DFT results

Crystal & Space group & Case & Functional & Work function Φ [eV] \\
\hline
MoRh5Ga4(101) & P4/mmm, tetragonal & 11.3 Å thin film & HSE06 & 3.7 \\
Mo3CrC4(100) & Imm2, orthorhombic & 5.7 Å thin film & HLE17 & 4.7 \\